Calculations on CdSn3Te4 [P4/mmm] with AM05 yield a DOS near E_F (about ±0.2 eV) of 0.206 states/eV per atom.
With GGA-PBEsol, we obtain for ZrPd2Au [I4/mmm] (at 10 GPa) a DOS near E_F (about ±0.2 eV) of 0.310 states/eV per atom and a mean carrier speed at the Fermi energy of 6.095 10⁵ m/s.
With GAM, we obtain for Ag4Pd4Ge [I4/mmm] a DOS near E_F (about ±0.2 eV) of 0.421 states/eV per atom.
With vdW-DF-cx, we obtain for Sr2Ir2AlSi [P4mm] (biaxially strained by -1.5% in the (001) plane) a DOS near E_F (about ±0.2 eV) of 0.505 states/eV per atom, an E_strained − E_unstrained of 6.210 meV atom⁻¹ and an avg. in-plane stress (+ = tension) of -2.852 GPa.
Calculations on infinite-layer SrCuO2 [P4/mmm] (+1.5% [100] uniaxial strain) with DFT-LDA yield a DOS near E_F (about ±0.2 eV) of 0.183 states/eV per atom and a mean carrier speed at the Fermi energy of 6.634 10⁵ m/s.
Calculations on CoIn [Pm-3m] (on the lattice of RhIn) with WC yield a DOS near E_F (about ±0.2 eV) of 0.913 states/eV per atom, a mean carrier speed at the Fermi energy of 3.543 10⁵ m/s, a spin polarisation of the electronic states near the Fermi level of -17.03 % and a maximum spin magnetic moment on a single atom of 0.667 μB.
With HSE06 hybrid DFT, we obtain for PdAuIn2 [P4/mmm] (at the lattice parameters of PdNiIn2) a DOS near E_F (about ±0.2 eV) of 0.188 states/eV per atom and a mean carrier speed at the Fermi energy of 12.58 10⁵ m/s.
With mBEEF, we obtain for HfTaPtSe6 [P3m1] a DOS near E_F (about ±0.2 eV) of 0.275 states/eV per atom.
With r2SCAN meta-GGA, we obtain for ZrVAl2 [I4/mmm] a DOS near E_F (about ±0.2 eV) of 0.513 states/eV per atom, a mean carrier speed at the Fermi energy of 4.404 10⁵ m/s, an intraband plasma frequency ω_p (isotropic average) of 4.300 eV, an intraband plasma energy for polarisation parallel to the basal plane of 4.312 eV, an ω_p ∥ c of 4.276 eV and a (ρλ)_avg over directions of 13.96 10⁻¹⁶ Ω m².
Calculations on Ag3Cd [Pm-3m] (at the lattice parameters of Ag3In) with OFR2 yield a DOS near E_F (about ±0.2 eV) of 0.272 states/eV per atom and a mean carrier speed at the Fermi energy of 12.74 10⁵ m/s.
With HISS, we obtain for α-Ti [P63/mmc] (-1.2% biaxial strain in the (10-10) plane) a DOS near E_F (about ±0.2 eV) of 0.509 states/eV per atom, a mean carrier speed at the Fermi energy of 4.552 10⁵ m/s, an E_strained − E_unstrained of 3.266 meV atom⁻¹ and an avg. in-plane stress (+ = tension) of -2.845 GPa.
With r2SCAN meta-GGA, we obtain for VH [Cccm] (at the lattice parameters of TaH) a DOS near E_F (about ±0.2 eV) of 0.412 states/eV per atom and a mean carrier speed at the Fermi energy of 3.458 10⁵ m/s.